Computed values

- gaseous PtHMe(cod), name: (1,5-cyclooctadiene)hydrido(methyl)platinum: PBE0-D3(BJ)//ωB97X-D3(BJ) (remark: not checked against measurements; the ion is at best metastable; a dipole-bound anion wouldn't show in this basis) adiabatic electron affinity -0.06 eV
- gaseous SbCl2(PMe3), name: dichloro(trimethylphosphine)antimony: ωB97M-V//ωB97X-D3(BJ) (remark: not checked against measurements) adiabatic electron affinity 2.07 eV
- gaseous Nb(O)Et2, name: diethyloxoniobium: ωB97M-V//ωB97X-D3(BJ) (remark: not checked against measurements; a ground state's spin is unsure) adiabatic electron affinity including structural rearrangement of the anion 0.69 eV
- gaseous MnCp(C2Me2), name: (2-butyne)(cyclopentadienyl)manganese: ωB97M-V//ωB97X-D3(BJ) (remark: not checked against measurements; a ground state's spin is unsure) adiabatic electron affinity 0.08 eV
- gaseous ZrPh(OMe)3, name: trimethoxo(phenyl)zirconium: ωB97M-V//ωB97X-D3(BJ) (remark: not checked against measurements; the ion is at best metastable) adiabatic electron affinity -0.14 eV, anion vertical detachment energy 0.80 eV
- gaseous RhO3, name: rhodium trioxide: r2SCAN-D4//ωB97X-D3(BJ) (remark: the double hybrid and the other functionals disagree) adiabatic electron affinity 3.57 eV
- gaseous CrCp, name: (cyclopentadienyl)chromium: PBE0-D3(BJ)//ωB97X-D3(BJ) adiabatic electron affinity 0.94 eV
- gaseous Si(SiMe3)F3, name: trifluoro(trimethylsilyl)silane: CCSD(T)//ωB97X-D3(BJ) (remark: not checked against measurements; the ion is at best metastable; a dipole-bound anion wouldn't show in this basis) adiabatic electron affinity -0.51 eV
- gaseous WBr6, name: tungsten hexabromide: ωB97M-V//ωB97X-D3(BJ) (remark: not checked against measurements) adiabatic electron affinity 4.57 eV